First-principles data

formula  symmetry  functional  optical birefringence  refractive index
Tb(SeO3)F  P2_1/m, monoclinic  HSE06, of the electrons alone, at long wavelengths  0.207  1.640